First-principles data

Compound & Case & Theory & Remark & Result \\
\hline
clean anatase TiO$_2$(101) surface & ordered monolayer of the alcohol C10H5F17O (R-OH → RO* + H*, R = 1H,1H,2H,2H-perfluorodecyl, H* on a surface anion), 3.45 molecules per square nanometre, with 2 in the computational cell & rev-vdW-DF2 & this kind of calculation missed its lab check; such changes were mostly too negative; protons moved, so the layer isn't quite the equation's product & coating-induced work function change Δφ from the vacuum level shift under flat-band conditions -0.83 eV \\
6-layer MoS$_2$ stack with AbA CaC AbA BcB CaC AbA stacking & site letters run upward through the stack, cations lowercase and anions uppercase & optB86b-vdW & not checked against measurements; this method probably binds layers somewhat too strongly & interlayer binding energy per interface 25.23 meV/Å^2 \\
bare monoclinic-phase HfO$_2$ ($\bar{1}$11) substrate & C atom (in C6H16NSi; bonded to H, N and 2 C; one of 2 alike) of reacted SiH3(NiPr2) (split into C6H16NSi (on O) and H (on Hf)), areal coverage of 0.76 per square nanometer & r2SCAN ΔSCF on r2SCAN+rVV10 geometries & not checked against measurements; other products may be lower & core-level C 1s binding-energy shift (relative to C bonded to H, N and 2 C in gaseous SiH3(NiPr2)) -0.23 eV \\
OH/NH-terminated β-Si$_3$N$_4$(0001) with 6.0 OH nm⁻² and 6.0 NH nm⁻² & N atom (in C16H40N4Ta, which has no bond to the surface; bonded to 2 C and Ta; one of 2 alike) of reacted Ta(NtBu)(NEt2)3 (turned into C16H40N4Ta (with H from the slab, with no bond to the surface)), areal coverage of 0.67 per square nanometer & r2SCAN ΔSCF on r2SCAN+rVV10 geometries & its lab check passed, but had no case like this; the surface is metastable, as it has a lower form; other products may be lower & BE(N 1s) relative to E$_{vac}$ of the surface prior to adsorption (single-line experimental calibration) 403.95 eV; N 1s core-level shift with respect to the substrate line 1.12 eV; initial-state contribution to the N 1s core-level shift relative to the substrate peak 1.00 eV; N 1s final-state shift vs. the substrate line 0.12 eV \\
clean InP(110) & etch step CHF3(g) → CHF2 (on 1 P) + F (on 1 In) (CHF3 breaking its C-F bond), 1.47 nm² surface cell & transition-state theory on ωB97M-V//r2SCAN+rVV10 & not checked against measurements & log10 of the rate per empty site in s⁻¹ for gas-phase reactant at 1 Torr crossing the barrier at 25 °C -17.6; log10 of the rate per empty site in s⁻¹ for gas-phase reactant at 1 Torr crossing the barrier at 250 °C -9.3; log10 of the rate per empty site in s⁻¹ for gas-phase reactant at 1 Torr crossing the barrier at 600 °C -4.6; log10 of the kinetic constant in s⁻¹ for the adsorbed molecule passing over the barrier at 25 °C -13.0; log10 of the kinetic constant in s⁻¹ for the adsorbed molecule passing over the barrier at 250 °C -2.5; log10 of the kinetic constant in s⁻¹ for the adsorbed molecule passing over the barrier at 600 °C 3.2 \\
reaction Pt(CH3)2(CO)2* → Pt(CH3)2(CO)* + CO* on Si-terminated PtSi(011) (axes b < a < c) precovered with 17.7 Pt per nm² & surface cell area 1.58 nm² & harmonic transition-state theory on optB88-vdW//rev-vdW-DF2 & the same calculation in rev-vdW-DF2 missed its lab check on clean surfaces' barriers; may be too fast, as any rise to the separated fragments isn't counted & log10 of the probability of reaction per surface impingement from the gas at 300 °C 0.0 \\
hydrogenated a-SiC containing 42 atom % H (Si$_{40}$C$_{44}$H$_{60}$ supercell) & reaction Si-CH3 + H2S → Si-SH + CH4 of one molecule with one Si-CH3 bond, at a representative 1.89 Å Si–C bond, with the attacked Si coordinated by 4 C, and the leaving C by 3 H and 1 Si at 111°, 111° and 112° to that bond & r2SCAN+rVV10 & not checked against measurements; the glass is a bond-switching model & reactant complex energy with respect to the isolated molecule and the empty glass 0.83 eV \\
near-interface Ge vacancy in GeO$_2$/Ge(001) & 2.1 Å into the Ge from interface 1, Ge coordination 4 & DFT-HSE06 & one site in one model; shallow levels aren't counted; the defect moves or rebonds away from this site; includes a wider rearrangement of the stack & ground-state charge state in the p-type limit (E$_F$ at the Ge VBM) 0.00 e; equilibrium charge state at E$_F$ = E$_C$ in Ge -2 e \\
Mg-doped GaAlAs$_2$ (P-4m2, 3.12% of Ga sites substituted, 3.4×10²⁰ cm⁻³) & ordered alloy, periodic dopants in charge state q = 0, undoped lattice parameters from r2SCAN, w/o SOC & LAK on r2SCAN geometries & not checked against measurements & free-hole-to-acceptor ratio p/N$_A$ 1 \\
ZB ZnO containing 4.17% sodium and 4.17% aluminum (cation basis) & stress-free, Zn$_{44}$Na$_2$Al$_2$O$_{48}$ SQS supercell, one configuration & r2SCAN+rVV10 & - & mean atomic charge of Zn from Bader analysis 1.28 e; mean atomic charge of Al from Bader analysis 2.56 e; mean atomic charge of Na from Bader analysis 0.85 e; mean atomic charge of O from Bader analysis -1.31 e \\
bare Co(0001) & surface Co atom (bonded to 9 Co, and to N of the adsorbate; 0.2 Å above the adsorbate-free surface's top heavy atom; one of 2 alike) beside intact adsorbed benzotriazole, coverage 1.19 per nm² & PBEsol ΔSCF on r2SCAN+rVV10 geometries & its lab check passed, but had no case like this; about the mean of a spin-split line & Co 2p3/2 core-level shift with respect to the substrate line -0.15 eV \\
a-GaZnO (Ga:Zn = 5:1) & O atom (bonded to 3 Ga; 3.40 Å from the defect) at an O vacancy (charge 0; the missing O was bonded to 3 Ga; nearest metals Ga at 1.5 Å, Ga at 1.7 Å, Ga at 2.4 Å, Ga at 3.1 Å and Ga at 3.4 Å) & HSE06 on r2SCAN geometries & such values missed their lab check; a learned potential made the glass & electric quadrupole coupling constant C_Q of the O-17 nucleus 5.89 MHz \\